{"formula": "H2O* + O* → 2 OH* on Ru(10-15) with 8.9 O/nm² precoverage", "case": "1.35 nm² cell", "xc": "rev-vdW-DF2", "remark": "the layer rearranges into a higher form than its reference, and a lower one may exist; the search may have missed a lower arrangement of the layer", "breaking O-H bond distance at the TS [angstrom]": 1.27, "H-O bond length in the transition state (forming bond) [angstrom]": 1.19, "imaginary frequency of the transition state (magnitude, rigid slab) [cm^-1]": 963, "net atomic Bader charges summed over the adsorbate in the transition state [e]": -0.80, "zero-point energy contribution to the forward activation barrier [eV]": -0.12}
{"formula": "Langmuir–Hinshelwood step H2O* + F* → HF* + OH* on the (321) surface of Mo precovered with 10.8 F per nm²", "case": "1.11 nm² cell", "xc": "rev-vdW-DF2", "breaking O-H bond distance at the TS [angstrom]": 1.14, "H-F bond length in the transition state (forming bond) [angstrom]": 1.25, "imaginary frequency of the transition state (magnitude, rigid slab) [cm^-1]": 255, "net atomic Bader charges summed over the adsorbate in the transition state [e]": -0.63, "zero-point energy contribution to the forward activation barrier [eV]": -0.06}